Calculated properties

rhombohedral ordered Mg0.5Zn0.5O [R3m]
functional: MACE-MPA-0 (machine-learned potential)
mean atomic volume: 12 Å³/atom

trigonal ordered Cd0.5Hg0.5S0.5Te0.5 [P3m1], uniaxial [0001] strain of -0.5%
functional: PBEsol+D3
strain energy: 0.116 meV per atom
stress along the uniaxial loading direction (positive for tension): -0.280 GPa

tetragonal ordered Sc0.6In0.2Ga0.2N [I4mm], uniaxial [001] strain of -1%
functional: DFT-r2SCAN
calculated E_gap: 0.9 eV

orthorhombic PbMgF4 [Pmn2_1]
functional: WC
calculated smallest direct gap: 4.623 eV